Simulation summary

Calculations on SnTi$_2$Sr$_3$O$_9$ in P-3m1, no. 164 with PBEsol yield a lowest optical-branch frequency at the BZ center (negative for an imaginary mode) of -30.55 cm⁻¹, a one-third of the trace of the high-frequency dielectric tensor of 5.342, a n$_∞$ (orientational average) of 2.311 and a signed birefringence (n$_ε$ − n$_ω$) of -0.025.
Calculations on NbTaTi in P3m1, no. 156 with PET-OMat-S (machine-learned potential) yield a lowest optical-branch frequency at the BZ center (negative for an imaginary mode) of 104.7 cm⁻¹.
Calculations on GeSiO4 in Cmmm with PBEsol yield a lowest optical-branch frequency at the BZ center (negative for an imaginary mode) of 178.8 cm⁻¹, a mean κ$_{lat}$ (T = 300 K) of 47.42 W/(m·K) and a mean κ$_{lat}$ of the monoisotopic crystal at T = 300 K of 49.62 W/(m·K).
With PBEsol, we obtain for Ga$_2$Ir$_2$Y in I4/mmm, no. 139 a lowest optical-branch frequency at the BZ center (negative for an imaginary mode) of 95.24 cm⁻¹.
With rVV10, we obtain for Ti$_2$ZrSe$_6$ in R-3, no. 148 (+4.5% biaxial (0001) strain at constant perpendicular cell length) a lowest optical-branch frequency at the BZ center (negative for an imaginary mode) of -44.91 cm⁻¹.
With r2SCAN, we obtain for HfTe in I4$_1$md, no. 109 (shear strain of +6.75% between the [110] and [001] directions) a lowest optical-branch frequency at the BZ center (negative for an imaginary mode) of 92.57 cm⁻¹.
With r2SCAN, we obtain for ThNa$_2$As$_2$ in P-3m1, no. 164 (in the Na$_2$ThP$_2$ lattice) a lowest optical-branch frequency at the BZ center (negative for an imaginary mode) of 115.7 cm⁻¹, a one-third of the trace of the high-frequency dielectric tensor of 8.858 and a n$_∞$ (orientational average) of 2.976.
With PBEsol, we obtain for half-Heusler IrTiAs (P = 2 GPa) a lowest optical-branch frequency at the BZ center (negative for an imaginary mode) of 209.5 cm⁻¹.
With PBEsol, we obtain for PtZr$_2$Si$_2$ in Immm, no. 71 a lowest optical-branch frequency at the BZ center (negative for an imaginary mode) of 117.1 cm⁻¹, a λ$_e$-ph of 0.332 and a conduction-electron mean free path at 300 K of 6.402 nm.
Calculations on Cu$_2$SrSe$_2$ in P-3m1, no. 164 with HSE06 yield a lowest optical-branch frequency at the BZ center (negative for an imaginary mode) of 50.84 cm⁻¹.
Calculations on Ga$_5$AlP$_4$Bi$_2$ in Pmm2, no. 25 with PBEsol yield a lowest optical-branch frequency at the BZ center (negative for an imaginary mode) of 31.00 cm⁻¹, a mean κ$_{lat}$ (T = 300 K) of 8.097 W/(m·K) and a mean κ$_{lat}$ of the monoisotopic crystal at T = 300 K of 8.165 W/(m·K).
With PET-MAD-S 1.6+D3(BJ) (machine-learned potential), we obtain for Cr$_2$S$_3$Se in P3m1, no. 156 (P = 8 GPa) a lowest optical-branch frequency at the BZ center (negative for an imaginary mode) of 64.98 cm⁻¹.
Calculations on RhRuBa$_2$Ge$_2$ in P-4m2, no. 115 with HSE06 (remark: doubtful: it relaxed to a cell whose proportions differ from the given one's by over 8%) yield a lowest optical-branch frequency at the BZ center (negative for an imaginary mode) of 64.01 cm⁻¹.
With r2SCAN, we obtain for AlGa$_5$N$_4$As$_2$ in P3m1, no. 156 (in the Ga$_5$AlN$_4$P$_2$ lattice) a lowest optical-branch frequency at the BZ center (negative for an imaginary mode) of 40.09 cm⁻¹.
With PET-MAD-S 1.6 (machine-learned potential), we obtain for Al$_2$AgLiSe$_4$ in I-4, no. 82 a lowest optical-branch frequency at the BZ center (negative for an imaginary mode) of 50.77 cm⁻¹.
With rev-vdW-DF2, we obtain for L12 SnPd$_3$ in Pm-3m, no. 221 a lowest optical-branch frequency at the BZ center (negative for an imaginary mode) of 104.2 cm⁻¹.